CaMgAl [Imma] by HSE => density of states within about 0.2 eV of the Fermi level 0.474 states/eV per atom
palladium [Fm-3m, #225], -1.6% biaxial strain parallel to (110) by GGA-PBEsol => density of states within about 0.2 eV of the Fermi level 2.129 states/eV per atom, mean Fermi velocity 3.084 10⁵ m/s, Drude plasma energy (mean over directions) 7.643 eV, resistivity times mean free path, ρλ (mean over directions) 4.025 10⁻¹⁶ Ω m², energy relative to the unstrained cell 5.627 meV/atom, mean in-plane stress, positive in tension -4.097 GPa [observed: unstrained Pd (Fm-3m): plasma energy 6.5 eV (crystalline, Drude fit)]
Sn₂GeC₅ [Pm, #6] by GGA-PBEsol => density of states within about 0.2 eV of the Fermi level 0.252 states/eV per atom
Ti₃S₃Se₂Te [R3, #146], external pressure of 1.5 GPa by r²SCAN+D3(BJ) => density of states within about 0.2 eV of the Fermi level 0.258 states/eV per atom
MnCo₃Ga₄ [P4/mmm, #123], under uniaxial strain of +3% in the [001] direction by optB86b-vdW => density of states within about 0.2 eV of the Fermi level 0.431 states/eV per atom, spin polarisation near the Fermi level -11.26 %, largest spin moment on one atom 2.440 μB, energy relative to the unstrained cell 2.364 meV/atom, uniaxial stress, positive in tension 2.277 GPa
Nb₅Mo₃ [P4/mmm, #123], -2% biaxial strain parallel to (100) by WC => density of states within about 0.2 eV of the Fermi level 0.745 states/eV per atom
TaNiSi [F-43m, #216] by HSE => density of states within about 0.2 eV of the Fermi level 0.513 states/eV per atom, mean Fermi velocity 5.101 10⁵ m/s, shear modulus (Hill average) 83.38 GPa, Young's modulus (Hill average) 220.3 GPa, elastic constant C11 308.1 GPa, elastic constant C12 153.7 GPa
Sc₂SbBi [P6₃/mmc, #194], ε_biax = +1.5% in the (0001) plane, all other strains zero by BEEF-vdW => density of states within about 0.2 eV of the Fermi level 0.232 states/eV per atom, energy relative to the unstrained cell 4.527 meV/atom, mean in-plane stress, positive in tension 1.773 GPa
Ti₃In₃Al₂ [P-62m, #189] by optB88-vdW => density of states within about 0.2 eV of the Fermi level 0.857 states/eV per atom
WN [Pm-3m] by r²SCAN => density of states within about 0.2 eV of the Fermi level 0.257 states/eV per atom, Drude plasma energy (mean over directions) 5.477 eV, resistivity times mean free path, ρλ (mean over directions) 12.01 10⁻¹⁶ Ω m²
AlB2-type vanadium diboride [P6/mmm, #191] by AM05 => density of states within about 0.2 eV of the Fermi level 0.392 states/eV per atom, mean Fermi velocity 5.029 10⁵ m/s
Nb3Pd2 [I4/mmm] by AM05 => density of states within about 0.2 eV of the Fermi level 0.762 states/eV per atom
Mg₃PtGa₃Ge₂ [P-62m, #189] by optB88-vdW => density of states within about 0.2 eV of the Fermi level 0.210 states/eV per atom
tetraindium tritelluride [R-3m, #166] by optB86b-vdW => density of states within about 0.2 eV of the Fermi level 0.498 states/eV per atom
TiMoRuPt [Pmmm, #47] by GGA-PBEsol => density of states within about 0.2 eV of the Fermi level 0.977 states/eV per atom, mean Fermi velocity 4.593 10⁵ m/s, shear modulus (Hill average) 105.5 GPa, Young's modulus (Hill average) 278.9 GPa, Drude plasma energy (mean over directions) 6.803 eV, resistivity times mean free path, ρλ (mean over directions) 5.923 10⁻¹⁶ Ω m²
Y₂InSn [Amm2, #38] by GGA-PBEsol => density of states within about 0.2 eV of the Fermi level 0.723 states/eV per atom, mean Fermi velocity 3.579 10⁵ m/s, shear modulus (Hill average) 37.80 GPa, Young's modulus (Hill average) 95.73 GPa, Drude plasma energy (mean over directions) 3.258 eV, resistivity times mean free path, ρλ (mean over directions) 18.43 10⁻¹⁶ Ω m²
TaMo₂ [Cmcm, #63] by HISS => density of states within about 0.2 eV of the Fermi level 0.334 states/eV per atom
ZrCuGaAl [Pmmm, #47] by LDA => density of states within about 0.2 eV of the Fermi level 0.361 states/eV per atom, mean Fermi velocity 5.694 10⁵ m/s
Nd₃SiN [Pm-3m, #221] by LDA+U => density of states within about 0.2 eV of the Fermi level 0.570 states/eV per atom, spin polarisation near the Fermi level 25.73 %, largest spin moment on one atom 2.926 μB
W₂InSi₃ [P4mm, #99] by LDA => density of states within about 0.2 eV of the Fermi level 0.382 states/eV per atom
W₂TiMoSi₄ [Pm, #6] by SG4 => density of states within about 0.2 eV of the Fermi level 0.518 states/eV per atom
LaNi4Ga [Cmmm] by HSE => density of states within about 0.2 eV of the Fermi level 0.246 states/eV per atom, shear modulus (Hill average) 57.38 GPa, Young's modulus (Hill average) 150.4 GPa, Poisson's ratio (Hill average) 0.311, longitudinal speed of sound in a polycrystal 4.987 km/s, transverse speed of sound in a polycrystal 2.612 km/s
HgGaSSe [R3m] by MGGAC => density of states within about 0.2 eV of the Fermi level 0.584 states/eV per atom
Hf₂ReS₃Te₃ [P3m1, #156] by HSE => density of states within about 0.2 eV of the Fermi level 0.314 states/eV per atom
La2PtCuN [P4/mmm] by GGA-PBEsol => density of states within about 0.2 eV of the Fermi level 0.613 states/eV per atom
TiMo₄ [R-3m, #166] by GGA-PBEsol => density of states within about 0.2 eV of the Fermi level 0.535 states/eV per atom
PdZn₃N [Pm-3m, #221] by OFR2 => density of states within about 0.2 eV of the Fermi level 0.377 states/eV per atom
NbSnPtS₆ [P3m1, #156] by LDA (VWN) => density of states within about 0.2 eV of the Fermi level 0.268 states/eV per atom
Hf₂Ta₂CN₃ [Pmmm, #47] by OFR2 => density of states within about 0.2 eV of the Fermi level 0.335 states/eV per atom
Sc₃As₂S [Immm, #71], external pressure of 10 GPa by GGA-PBEsol => density of states within about 0.2 eV of the Fermi level 0.269 states/eV per atom
InAg₂Sb [R-3m, #166] by MS0 => density of states within about 0.2 eV of the Fermi level 0.356 states/eV per atom, mean Fermi velocity 8.891 10⁵ m/s
YZrInGa [F-43m] by LDA => density of states within about 0.2 eV of the Fermi level 1.195 states/eV per atom, mean Fermi velocity 2.996 10⁵ m/s